Calculated properties

Crystal & Symmetry & System & Functional & Remark & Result \\
\hline
Ga2NAs & P3m1 & (11-20) surface, 5.4 Å film & DFT-r2SCAN & - & specific surface energy 0.41 J m-2 \\
α-Sr$_2$VO$_4$ (001) surface & - & 6.3 Å film & DFT-PBEsol & - & specific surface energy 0.68 J m-2 \\
MoPI & P6$_3$mc & - & LDA (VWN) & - & N(E) within ~0.2 eV of E$_F$ 0.296 states/eV per atom \\
Rb$_4$PdPtC$_4$ & C2/m & - & DFT-PBEsol & doubtful & average electron effective mass 0.35 mₑ \\